PBEsol ΔSCF on r2SCAN geometries run on monoclinic HfO2(001) between Ti3AlC(001) electrodes, O atom (bonded to 1 Ti at 1.90 Å and 2 Hf at 2.02 to 2.04 Å; 1.8 Å into the monoclinic HfO2(001) from the electrode's outer plane) in a stack (remark: atoms' shifts narrowly missed their lab check; one small model of the interface; the stack's own moments are left out; the shift's zero is unsure by a few tenths of an eV) finished: core-level shift (CLS) of O 1s from its mean binding energy in (001)-oriented monoclinic HfO2 between 3 and 5.5 Å from the metal = -0.65 eV, O 1s ΔBE (initial-state part, ref. mean BE in m-HfO2(001) at 3–5.5 Å from the metal) = -0.32 eV, final-state relaxation contribution to the O 1s XPS chemical shift from the average peak position 3 to 5.5 Å away from the metal in monoclinic HfO2(001) = -0.33 eV
r2SCAN+rVV10 run on one Mg atom on free-standing monolayer 1T-PtSe2 with two Se vacancies, one in each face and as close as they can be, at the transition state for passing through finished: sheet deformation energy = 2.34 eV
HSE run on HfZrO4 [Pc], La on Zr's site, polar orthorhombic phase, Hf and Zr in alternate (001) planes, charge +2, spin 3/2, about C1 symmetry, nucleus: O with 2 Hf at 2.09 to 2.32 Å, 1 Zr at 2.26 Å and 1 O at 2.29 Å, 2.81 Å from the atom with the most spin (remark: a lower, rearranged state exists; the ground state is unsure; the defect's images may have set the spin's place) finished: ¹⁷O A-tensor eigenvalue of smallest magnitude = 13.1 MHz, oxygen-17 hyperfine interaction tensor eigenvalue with the middle absolute value = 13.8 MHz, largest-magnitude principal value of the ¹⁷O hyperfine tensor = -77.1 MHz, core contribution to the ¹⁷O Fermi contact term = 26.0 MHz
a collision-limit estimate on CCSD(T)//PBE0-D3(BJ) run on gas-phase reaction TeMe(SMe) → TeMe + SMe (remark: not checked against measurements; spin-orbit coupling is treated only roughly) finished: log10(k∞,max/s⁻¹) at 200 °C = -5.4, log10(k∞,max/s⁻¹) at 300 °C = -1.4, log10(k∞,max/s⁻¹) at 400 °C = 1.3
LAK on r2SCAN geometries run on a-Ga-Zn-O (cation ratio Ga:Zn = 2:1), Ga atom (neighbours O at 1.89, 1.89, 1.99, 2.04 and 2.06 Å; nearest metal Ga at 2.82 Å; 2.1 Å from the defect) at an O vacancy holding one H (charge 0; as H on metal; the missing O was bonded to 2 Ga and 2 Zn; nearest metals Ga at 1.9 Å, Zn at 2.1 Å, Ga at 2.1 Å, Zn at 3.2 Å and Ga at 3.2 Å) (remark: a learned potential made the glass; this form is never the stable one in HSE06) finished: s-orbital spin population in the atom's PAW sphere = 0.002 electrons, α minus β p-electron population in the atom's PAW sphere = 0.002 electrons, nd↑ − nd↓ in the atom's PAW sphere = 0.003 electrons
ωB97M-V//r2SCAN+rVV10 run on Hf(NEt2)4 adsorbed on β-Si3N4(0001) with 6.0 F and 6.0 NH per nm², coverage 0.67 per nm², intact (remark: not checked against measurements) finished: adsorption energy, negative when adsorption is favourable = -0.96 eV
ωB97X-D3(BJ) run on gas-phase oxidative addition WCp2 + HCl → WHCp2Cl finished: ΔS‡(298 K, 1 bar) from separated reactants on the triplet surface = -144.1 J/(mol K), change in zero-point energy on going from the free reactants to the triplet transition state = 3.7 kJ/mol
rev-vdW-DF2//r2SCAN+rVV10 run on H adsorbed on clean Ni(100), coverage 25.0 nm⁻², surface area of 0.96 nm² per cell (remark: a rebuilt layer, which a real surface needn't reach; its electronic state is in doubt; r2SCAN+rVV10 missed its lab check on level shifts) finished: electron work function = 5.33 eV, Φ(modified) − Φ(unmodified) = 0.13 eV
a collision-limit estimate on ωB97M(2)//PBE0-D3(BJ) run on gas-phase reaction GeCl3(NH2) → GeCl2(NH2) + Cl (remark: not checked against measurements) finished: log10(k∞,max/s⁻¹) at 200 °C = -25.0, log10(k∞,max/s⁻¹) at 300 °C = -17.7, log10(k∞,max/s⁻¹) at 400 °C = -12.5
HSE06 on r2SCAN geometries run on a-In-Zn-O (cation ratio In:Zn = 1:2), Zn atom (bonded to 3 O; to 4 O without the defect; 1.90 Å from the defect) at an O vacancy (charge 0; the missing O was bonded to 2 In and 2 Zn; nearest metals In at 1.5 Å, Zn at 1.9 Å, In at 2.6 Å, Zn at 3.0 Å and Zn at 3.0 Å) (remark: such values missed their lab check; a learned potential made the glass) finished: ⁶⁷Zn quadrupolar coupling constant C_Q = -21.8 MHz
ωB97M-V//r2SCAN+rVV10 run on (110)-oriented ZnF2 surface, ligand transfer F* + BCl3 → Cl* + BFCl2, which hands Cl to a top Zn atom (originally bonded to 5 F), surface area of 1.65 nm² per cell (remark: r2SCAN+rVV10 missed its lab check on barriers; no saddle was found) finished: barrier height measured from the adsorbed state = 0.38 eV, overall barrier height with desorption, max(Ej − Ei) for state j after state i = 0.38 eV
ωB97M-V//ωB97X-D3(BJ) run on gaseous InMe2(PH3), name: dimethyl(phosphine)indium finished: contribution of indium 5p atomic orbitals to the molecular orbital holding the excess electron in the dissociated anion = 35 %, contribution of indium 5s atomic orbitals to the molecular orbital holding the excess electron in the dissociated anion = 32 %, contribution of carbon 2p atomic orbitals to the molecular orbital holding the excess electron in the dissociated anion = 19 %, contribution of hydrogen 1s atomic orbitals to the molecular orbital holding the excess electron in the dissociated anion = 5 %, contribution of carbon 2s atomic orbitals to the molecular orbital holding the excess electron in the dissociated anion = 4 %, portion of the attached electron's MO in the fragmented anion not spanned by the occupied free-atom shells = 6 %
r2SCAN on r2SCAN+rVV10 geometries run on α-cristobalite SiO2(101) with 4.9 single silanols per nm², C atom (in C8H12HfNO2; bonded to H and 2 O) of the adsorbed product of the step O-Hf(C5H5)(NMe2)2* + HCOOH → O-Hf(C5H5)(NMe2)(O2CH)* + HNMe2 (earlier: HfCp(NMe2)3 binds at O-H and loses NMe2 as HNMe2), coverage 0.61 per nm² (remark: the product may have lower forms; less sure, as electrons probably drifted into a level that the hole pulls down) finished: Bader charge on C in the core-hole state, including the charge of the hole = 0.45 e, change in adsorbate Bader electron population from the ground state to the core-hole state (overestimates electron transfer) = 0.11
rev-vdW-DF2 on r2SCAN+rVV10 geometries run on organosilicate glass (SiCOH) with CH3/Si = 1/3 (Si30C10O55H30 model), reaction Si-CH3 + H2 → Si-H + CH4 of one molecule with one Si-CH3 bond, one typical bond, r = 1.83 Å, θ(Si–C–X) = 110°/111°/112°, nearest neighbors of attacked Si: 3 O and 1 C, of leaving C: 3 H and 1 Si (remark: not checked against measurements; the glass is a bond-switching model) finished: insertion energy of the intact molecule from the gas phase to a site beside the bond in the empty glass = 0.02 eV
RPBE//rev-vdW-DF2 run on the reaction chd* → cyclo[CH2CHCHCHCHCH]* + H* on Si-terminated hexagonal MoSi2(10-11), chd: 1,3-cyclohexadiene finished: activation barrier relative to the adsorbed reactant = 1.35 eV, ETS relative to the gas-phase reactant = 0.94 eV
HSE06+rVV10 on r2SCAN+rVV10 geometries run on one Li atom on free-standing monolayer graphene with three missing atoms forming a trivacancy (remark: the same calculation in r2SCAN+rVV10 missed its lab check) finished: adsorption energy at the most stable site, relative to the isolated atom (positive = bound) = 3.29 eV, ΔETS for atom permeation, referenced to the gas-phase atom = -2.96 eV, energy change from an adatom on the pristine sheet to the most stable site = -1.97 eV, energy change from an adatom on the pristine sheet to the transition state for crossing the sheet = -1.63 eV
PBEsol + non-self-consistent spin-orbit coupling on rescaled r2SCAN geometries run on Mo2N [I41/amd], free-standing 0.75 nm thick (101) film, 12 atomic layers, both faces Mo-terminated and cut 0.94 Å above the next Mo/N layer, 300 K, current along [010] (remark: not checked against measurements) finished: width-normalized ballistic conductance = 4.74 G₀/nm, ballistic conductance per unit area = 0.492 ×10¹⁵ S/m², ballistic conductance per area normalized to the bulk value = 0.523, relative conductivity σ/σ_bulk (constant-τ approximation, same τ for both) = 0.369
HSE06-D3(BJ) on r2SCAN+rVV10 geometries run on bilayer of α-In2Se3-type Ga2Se3 (fourfold side down) on α-In2Se3-type Ga2Se3 (fourfold side up) midway between AcBbA BcCaB and AcBbA CaAbC stacking, stacking notation starts at the bottom, capitals mark anions (remark: not checked against measurements; sensitive to the layer spacing, which this method didn't relax) finished: energy difference from the AcBbA BcCaB-stacked bilayer = 23.93 meV per unit cell
r2SCAN+rVV10 on rescaled rev-vdW-DF2 geometries run on Hf in place of one Pt atom 2.3 Å below the Pt(111) surface (remark: the same calculation in rev-vdW-DF2 missed its lab check on pure metals) finished: E_f(Hf_Pt) with respect to solid Hf and Pt = -5.37 eV, energy of the impurity at this site relative to the same kind of site 4.6 Å deep (negative means more stable here) = -0.45 eV
HSE run on a Si vacancy near the interface of pseudomorphic Si0.75Ge0.25 on Si(001), 3.4 Å into the Si0.75Ge0.25 from interface 1, at a site bonded to 4 Si (remark: one site in one model; a nearby site is lower; a lower state of another sort isn't counted; this method missed its lab check) finished: Fermi level position above the Si0.75Ge0.25 VBM where the stable charge state changes between 0 and -2 = 0.39 eV, E_CBM(Si0.75Ge0.25) − ε(0/-2) = 0.52 eV, defect level (0/-2) above EV of silicon = 0.65 eV, depth of the (0/-2) transition level below the Si conduction band edge = 0.47 eV
scalar-relativistic LDA run on free pair of neutral magnesium and lutetium atoms, lowest state found, classical two-body scattering using the repulsive portion of V(R), COM collision energy (remark: not checked against measurements) finished: elastic momentum-transfer cross section Qm at 100 eV = 3.78 Å², elastic momentum-transfer cross section Qm at 300 eV = 2.17 Å², elastic momentum-transfer cross section Qm at 1000 eV = 1.11 Å², elastic momentum-transfer cross section Qm at 3000 eV = 0.560 Å²
a collision-limit estimate on ωB97M-V//PBE0-D3(BJ) run on gas-phase reaction AsBr → As + Br (remark: not checked against measurements) finished: log10(k∞,max/s⁻¹) at 200 °C = -12.9, log10(k∞,max/s⁻¹) at 300 °C = -8.1, log10(k∞,max/s⁻¹) at 400 °C = -4.8
r2SCAN+rVV10//rev-vdW-DF2 run on surface reaction Al(N(CH3)2)(Cp)(ads) → Al(Cp)(ads) + N(CH3)2(ads) on CoAl(110) with Al/Co termination (remark: the same calculation in rev-vdW-DF2 missed its lab check; the slab's lower magnetic state isn't used) finished: activation barrier relative to the adsorbed reactant = 1.41 eV
r²SCAN run on CoSi (cobalt monosilicide) [P2_13], freestanding 0.88 nm (100) film, 16-atomic-layer slab, Co/Si termination on both sides, each cut 0.87 Å above the adjacent Co/Si layer (remark: magnetic here, unlike the bulk, perhaps spuriously; functionals differ widely on its moments) finished: maximum atomic magnetic moment = 1.01 μ_B, min. on-site moment μ_min (negative if antiparallel to μ_max) = -0.67 μ_B, summed site magnetic moments Σm_i per 16-atom cell = 0.92 μ_B